At the r²SCAN level, the mercury magnesium telluride Hg$_5$Mg$_2$Te$_7$ (R$\bar{3}$m, #166) (remark: doubtful: the average over energy may be far from the value at the Fermi level itself, and can even change the other way) shows a density of states within about 0.4 eV of the Fermi level of 0.416 states/eV per atom.
According to PBEsol, Mg$_2$ZnBN$_3$ (P6$_3$/mmc, #194) (biaxially strained by -1.5% in the (0001) plane) has a computed smallest direct gap of 0.917 eV.